Q: What does DFT (PBEsol) give for C3 Hf1 Si2 (space group Imm2)?
A: The transverse elastic wave velocity in the polycrystal is 3.296 km/s and the ΘD (elastic) is 482.0 K.

Task: estimate the DFT-LDA result for Fe3 Ga4 Mn4 Ni4 Ru1 (space group P4̄3m).
Answer: transverse elastic wave velocity in the polycrystal 3.104 km/s and ΘD (elastic) 462.2 K

Task: estimate the DFT (PBEsol) result for AgBC4N4 (space group P-43m) (remark: doubtful: two programs disagree under PBEsol).
Answer: transverse elastic wave velocity in the polycrystal 1.463 km/s and ΘD (elastic) 188.1 K

Q: What does SevenNet-l3i5 (machine-learned potential) give for La4 O4 S3 Se1 (space group Cm)?
A: The transverse elastic wave velocity in the polycrystal is 2.479 km/s and the ΘD (elastic) is 304.6 K.

Q: What does PET-OMAD-S (machine-learned potential) give for Sc4Ti4Si3Ge (space group I4mm)?
A: The transverse elastic wave velocity in the polycrystal is 3.658 km/s and the ΘD (elastic) is 464.5 K.

Q: What does DFT (PBEsol) give for Au1 S2 Sb1 (space group P1̄)?
A: The transverse elastic wave velocity in the polycrystal is 1.234 km/s and the ΘD (elastic) is 139.7 K.

Q: What does r2SCAN meta-GGA give for Co4 P4 Se1 Te3 (space group Pc)?
A: The transverse elastic wave velocity in the polycrystal is 3.787 km/s and the ΘD (elastic) is 489.0 K.

Task: estimate the DFT (PBEsol) result for Bi1 In1 Pd2 Sb1 (space group C2/m).
Answer: transverse elastic wave velocity in the polycrystal 1.645 km/s and ΘD (elastic) 196.5 K

Q: What does MACE-MPA-0 (machine-learned potential) give for Cu8 Ge2 La4 P5 Sb1 (space group Fmm2)?
A: The transverse elastic wave velocity in the polycrystal is 2.408 km/s and the ΘD (elastic) is 306.6 K.

Task: estimate the r2SCAN meta-GGA result for Be3 Mn1 Se4 (space group P4̄3m) (remark: not the ground state).
Answer: transverse elastic wave velocity in the polycrystal 2.973 km/s and ΘD (elastic) 368.1 K

Q: What does PET-MAD-S 1.6 (machine-learned potential) give for Al1 In3 N6 Sc2 (space group P31m)?
A: The transverse elastic wave velocity in the polycrystal is 3.322 km/s and the ΘD (elastic) is 457.4 K.

Q: What does HSE06 hybrid DFT give for Ca3 Ga3 Hf2 Ir3 Ti1 (space group Imm2)?
A: The transverse elastic wave velocity in the polycrystal is 2.326 km/s and the ΘD (elastic) is 299.4 K.